Simulation summary

HSE06 predicts that a V(Fe)[0] center (site 2 of 2) in hexagonal Fe6GaGe in P-6m2 (24-atom supercell, elemental reference states) (remark: doubtful: it includes the strain energy of another functional's geometry) has a defect formation energy of 0.5 eV.

r2SCAN gives a V(C)[0] center (next to 3 Hf and 3 Sc) in trigonal Sc3HfSn2C2 in P3m1 (32-atom supercell, elemental reference states) a defect formation energy of 3.2 eV.

r²SCAN+rVV10 gives a Sc(i)[0] center in rhombohedral YScO3 (yttrium scandate) in R-3 (40-atom supercell, elemental reference states) (remark: doubtful: it includes the strain energy of another functional's geometry) a defect formation energy of 2.3 eV.

HSE06 predicts that a Zn(Cd)[0] center (site 2 of 3) in triclinic Cd3Hg2ZnTe6 in P1 (36-atom supercell, elemental reference states) (remark: doubtful: it includes the strain energy of another functional's geometry) has a defect formation energy of -0.1 eV.

r2SCAN predicts that a V(Ni)[0] center (site 4 of 5) in tetragonal TaNi14Zn in P4/mmm (32-atom supercell, elemental reference states) (remark: doubtful: it includes the strain energy of another functional's geometry) has a defect formation energy of 1.2 eV.

HSE06 predicts that an O(i)[0] center in monoclinic MgPbSn4Se6 in P2/m (24-atom supercell, elemental reference states) (remark: doubtful: it includes the strain energy of another functional's geometry) has a defect formation energy of -0.9 eV.

r2SCAN gives an Al(Au)[0] center in tetragonal Y3Au2Al in P4/mmm (24-atom supercell, elemental reference states) (remark: doubtful) a defect formation energy of 1.1 eV.

BLYP gives an Au(K)[0] center in orthorhombic KNaAu2Se2 in Amm2 (24-atom supercell, elemental reference states) (remark: doubtful: it includes the strain energy of another functional's geometry) a defect formation energy of 2.0 eV.

HSE06 predicts that a V(Sb)[0] center (next to 4 Ga) in monoclinic Ga5Al2As5Sb2 in Cm (42-atom supercell, elemental reference states) (remark: doubtful: it includes the strain energy of another functional's geometry) has a defect formation energy of 2.7 eV.

vdW-DF2 gives a Va(W)[0] center in orthorhombic V2WSi6 in C222 (36-atom supercell, elemental reference states) (remark: doubtful: it includes the strain energy of another functional's geometry) a defect formation energy of 1.5 eV.

r²SCAN+rVV10+SOC gives a neutral Se vacancy (site 1 of 3) in W3VS5Se3 in Pm (24-atom cell, from the pure elements) (remark: doubtful: it includes the strain energy of another functional's geometry) a defect formation energy of 3.1 eV.

r²SCAN+D3(BJ) gives a V(S)[0] center (next to 1 Ta and 2 Ti) in monoclinic TiSnTaS6 in Cm (27-atom supercell, elemental reference states) a defect formation energy of 2.8 eV.